DFT results

Crystal, System, Method, Remark, "Segregation energy of dysprosium relative to the middle of the film, negative if favourable [eV per Dy]"
isolated slab with 6 metal-atom layers built from bulk ferroelectric Pca21 ZrO2 in the (001) orientation, "polar axis c, 1×2 cell, with 2 × (OH⁻ added on the positive face and H⁺ added on the negative face), doped with 2 Dy for Zr and 1 O vacancy per 53 Å² cell, dopants in the outermost cation layer at the polarization's negative face", PBEsol on r2SCAN+rVV10 geometries, the same calculation in r2SCAN+rVV10 missed its lab check; the doped film is only metastable with the dopants in the middle; includes a rearrangement of a face with the dopants in the middle, -0.218
isolated slab with 6 metal-atom layers built from bulk ferroelectric Pca21 Hf0.5Zr0.5O2 in the (100) orientation, "polar axis c, Hf and Zr in alternate planes, 1×2 cell, bare, doped with 2 Dy for Hf and 1 O vacancy per 51 Å² cell, dopants in the outermost cation layer at the face with the lower vacuum level before doping", LDA on r2SCAN+rVV10 geometries, the same calculation in r2SCAN+rVV10 missed its lab check; the doped film is only metastable; the doped film is only metastable with the dopants in the middle; includes a rearrangement of a face with the dopants in the middle, -0.504